With LDA, we obtain for La3YIn2Se3S3 [Cm] (remark: doubtful: it includes the strain energy of another functional's geometry) an enthalpy of formation of -1.56 eV atom⁻¹.

With EAM (force field), we obtain for Ag9Cu [P4/mmm] a bulk modulus B_0 of 108 GPa.

With rev-vdW-DF2, we obtain for AgBO2 [I-42d] (remark: doubtful) an orientationally averaged effective hole mass (harmonic average) of 2.362 m_0.

Calculations on GaBNAs [P-6m2, No. 187] (-1% (0001) biaxial strain) with r2SCAN+D3(BJ) yield a strain perpendicular to the (0001) plane of 0.200 %.